Simulation summary

- excess Au atom in non-crystalline Al2O3, charge +1, mean over cells: r2SCAN (remark: a learned potential made the glass) Bader charge of Au (at the transition state of migration) 0.24 e, net spin moment (at the transition state of migration) 0.0 μB, distance from Au to its nearest atom (at the transition state of migration) 2.05 Å, strain energy of the glass (at the transition state of migration) 2.75 eV
- TiTaN2 (I4_1/amd, tetragonal), interstitial Au diffusion, an ordered alloy: r2SCAN Bader charge of Au (in the lowest state) -1.04 e, magnetic moment of Au (in the lowest state) 0 μB, relaxation volume (in the lowest state) 28.8 Å³, shortest Au-Ti distance (in the lowest state) 2.42 Å, shortest Au-Ta distance (in the lowest state) 2.49 Å, shortest Au-N distance (in the lowest state) 2.63 Å
- Ta4N5 (I4/m, tetragonal), Au at the N position, the lowest of the inequivalent sites: r2SCAN Bader charge of Au -0.54 e, magnetic moment of Au 0 μB, relaxation volume 9.4 Å³, shortest Au-N distance 2.44 Å, shortest Au-Ta distance 2.61 Å
- zirconium disilicide (ZrSi2) (Cmcm, orthorhombic), vacancy-mediated Au diffusion, on Si's site, paired with a vacancy of Si, axes c < a < b: r2SCAN Bader charge of Au (in the lowest state) -1.05 e, magnetic moment of Au (in the lowest state) 0 μB, relaxation volume (in the lowest state) -0.9 Å³, shortest Au-Si distance (in the lowest state) 2.59 Å, shortest Au-Zr distance (in the lowest state) 2.90 Å
- tungsten hemicarbide (W2C) (P-31m, trigonal), vacancy-mediated Au diffusion, on W's site, paired with a vacancy of W: r2SCAN Bader charge of Au (in the lowest state) -0.44 e, magnetic moment of Au (in the lowest state) 0 μB, relaxation volume (in the lowest state) 1.1 Å³, shortest Au-C distance (in the lowest state) 2.03 Å, shortest Au-W distance (in the lowest state) 2.63 Å
- rhodium monosilicide (RhSi) (Pnma, orthorhombic), Au at the Rh position: r2SCAN Bader charge of Au -0.84 e, magnetic moment of Au 0 μB, relaxation volume 5.0 Å³, shortest Au-Si distance 2.50 Å, shortest Au-Rh distance 2.80 Å